{"formula": "Cu3K5Cl9", "sg": "I4mm", "xc": "r2SCAN+rVV10", "average volume per atom [Å^3/atom]": 24.9}
{"formula": "CdSr3Cl8", "sg": "R-3m", "xc": "DFT-HSE06", "computed direct band gap [eV]": 4.93}
{"formula": "SnLiCl3", "sg": "R3c", "xc": "r2SCAN+rVV10", "calculated density [g/cm³]": 3.17, "energy relative to the most stable decomposition products [meV atom⁻¹]": 18, "cohesive energy [eV atom⁻¹]": 3.37}
{"formula": "CrMg4AsSe3", "sg": "P4/nmm", "xc": "r2SCAN+rVV10", "average volume per atom [Å^3/atom]": 19.4}